DD-RSH-CAM run on Al4AsSb3 (P-43m), Ru at the Al position (Ru(Al)), ordered alloy finished: PL band width W(300 K) for hole capture by the -1 state = 0.22 eV
r2SCAN run on Ir (Fm-3m), dissolved Ca (remark: this method missed its lab check on differences between solutes) finished: Q_vac (equilibrium, from the most stable site) = 3.78 eV
r²SCAN-D4//rev-vdW-DF2 run on solid C10H20ClN2Sb (SMILES CC(C)(C)[N]1C=C[N](C(C)(C)C)[Sb]1[Cl]), molecular crystal, space group Pbca, Z = 8 (remark: the same calculation in rev-vdW-DF2 missed its lab check on differences between like compounds; the crystal's bond lengths may be wrong, to judge by measurements; the molecule's bonding changes as it leaves the crystal) finished: static sublimation energy without vibrational contributions = 104.4 kJ/mol, enthalpy of sublimation at 298 K = 98.9 kJ/mol, D4 dispersion contribution to the static sublimation energy = 60.8 kJ/mol
r²SCAN-D4//ωB97X-D3(BJ) run on the gas-phase protolysis SiH3N(CH3)2 + (CH3)2NNH2 → SiH3NHN(CH3)2 + HN(CH3)2 finished: heat of reaction ΔH at 298 K = -1.7 kJ/mol